DFT results

compound	symmetry	case	method	remark	result	experiment
Ru2CoNi	Pmmm	-	DFT-r2SCAN	doubtful	net magnetization 0.51 Bohr magnetons per atom	-
AgP2 (silver diphosphide)	P2_1/c	neutral native P interstitial, P-rich environment, 24 atoms per supercell	PET-OMat-S (machine-learned potential)	-	energy of formation 2.08 eV	-
2H-tantalum disulphide	-	2D sheet, 2-layer slab	MS2	-	DOS near EF (about ±0.2 eV) 0.738 states/eV per atom	-
Ba2TiSnO6	Amm2	neutral Sn vacancy, 40-atom cell, from the pure elements	DFT-r2SCAN	-	energy of formation 11.53 eV	-
N-phase sodium metaniobate	-	-	DFT-PBE	-	calculated band gap 2.63 eV	NaNbO3 (Pbcm): band gap 3.28 eV (approximate)
CdMnCl4	C2/m	2D sheet, 1 monolayer	rev-vdW-DF2	-	ionization potential 6.56 eV	-
Li2MnCoAs2(001) surface	P-4m2	d_slab = 12.5 Å	DFT-PBE	doubtful	DOS near EF (about ±0.2 eV) 0.564 states/eV per atom; degree of spin polarisation around EF -17.48 %; maximum local spin moment 2.271 μB	-
Ga2Al3Sb5(100) surface	C2	d_slab = 4.8 Å	DFT-PBE	doubtful	work function 4.47 eV	-